Simulation summary

Interstitial Br in Zr3NiAs2 (space group Pnma) was studied in r2SCAN meta-GGA, where its binding energy for single-Br insertion equals -1.60 eV, its volume occupied by a single inserted Br atom equals 27.7 Å^3 and its net spin moment change of the simulation cell after inserting one bromine atom equals 0.00 μ_B.

Br in an interstitial position in YTaPt₆ (space group P4/mmm, no. 123) was studied in r2SCAN meta-GGA, where its binding energy for single-Br insertion equals -7.45 eV, its volume occupied by a single inserted Br atom equals 34.6 Å^3 and its net spin moment change of the simulation cell after inserting one bromine atom equals 0.00 μ_B.